Calculated properties

We ran TASK on r²SCAN geometries on Zn₂SnO₄ (P₄₁₂₂) containing 7.7×10²⁰ cm⁻³ substitutional W on Zn sites (3.12% site fraction) (ordered array of neutral impurities, 6 nearest-neighbor O, pure host's r2SCAN lattice, local symmetry 2, spin-orbit coupling neglected) (remark: not checked against measurements) and found that its tungsten character of the conduction band edge is 2.9 % and its conduction-band-edge spin splitting ΔEc (minority − majority) is 0.018 eV.